Q: What does DFT (PBE) give for a F atom occupying an O lattice site (FO) (next to 1 Ga and 3 Zn) in rhombohedral IGZO (space group R3m) (25% F doping)?
A: The lattice parameter along the a axis is 3.349 Å and the mean distance between the dopant and its 4 nearest neighbours is 2.383 Å.

Q: What does DFT (PBE) give for perovskite rubidium manganese fluoride (remark: not the ground state)?
A: The lattice parameter along the a axis is 4.299 Å, the volumetric mass density is 4.125 g/cc, the mean nearest-neighbour distance is 2.328 Å and the Rb–neighbour distance averaged over the 12 closest atoms is 3.040 Å.
When RbMnF3 (Pm-3m) is measured, a = 4.23 Å (295 K, approximate value) and the density is 4.32 g/cm³ (perovskite).

Task: estimate the DFT (PBE) result for a (100) surface slab of ordered MoSi₀.₅Ge₀.₅ (~10 Å thick).
Answer: lattice parameter along the a axis 4.935 Å, b 4.942 Å, mean nearest-neighbour distance 2.518 Å and geometric thickness (center to center of the outermost atoms) 8.604 Å

Task: estimate the DFT (PBEsol) result for a Hg atom occupying an Al lattice site (HgAl) in rhombohedral ScZnAlO₄ (space group R3m) (substituted fraction x = 1/4).
Answer: lattice parameter along the a axis 3.285 Å, mean distance between the dopant and its 5 nearest neighbours 2.146 Å and per-atom volume change ΔV/V_0 4.496 %

Q: What does DFT (PBEsol) give for a Fe atom occupying a Mn lattice site (FeMn) in hexagonal manganese diboride (space group P6/mmm) (substituted fraction x = 1/8)?
A: The lattice parameter along the a axis is 2.978 Å, the c is 2.894 Å, the mean distance between the dopant and its 12 nearest neighbours is 2.246 Å and the per-atom volume change ΔV/V_0 is -0.120 %.

Q: What does DFT-LDA give for trigonal ScYAlN₃ (space group P3m1)?
A: The lattice parameter along the a axis is 3.155 Å, the c is 7.644 Å, the volumetric mass density is 5.113 g/cc, the mean nearest-neighbour distance is 2.192 Å and the shortest interatomic distance is 2.124 Å.

Task: estimate the DFT (PBEsol) result for monoclinic Sc₂Ti₂O₇ (space group C2/m).
Answer: lattice parameter along the a axis 6.336 Å, b 8.862 Å, c 5.161 Å and angle β between the conventional lattice vectors a and c 100.2 °

Q: What does DFT (PBE) give for GeSi5N8 (space group I-4)?
A: The lattice parameter along the a axis is 6.536 Å and the c is 6.584 Å.

Task: estimate the DFT (PBE) result for a nanosheet of Ge₂PBr.
Answer: lattice parameter along the a axis 3.776 Å, b 4.618 Å and geometric thickness (center to center of the outermost atoms) 8.653 Å

Task: estimate the DFT (r2SCAN) result for trigonal HfRuP (space group P31m).
Answer: lattice parameter along the a axis 6.395 Å and c 3.771 Å

Q: What does DFT (PBE) give for monoclinic ordered Hf₀.₅Ti₀.₅Si₂ (space group C2/m)?
A: The lattice parameter along the a axis is 14.10 Å, the b is 3.621 Å, the c is 7.244 Å and the angle β between the conventional lattice vectors a and c is 90.08 °.

Q: What does DFT (PBEsol) give for D019 Ti₃Sn (space group P6₃/mmc)?
A: The lattice parameter along the a axis is 5.835 Å and the c is 4.698 Å.
Experiment gives it a = 5.916, c = 4.764 Å (D0_19, Ni3Sn type).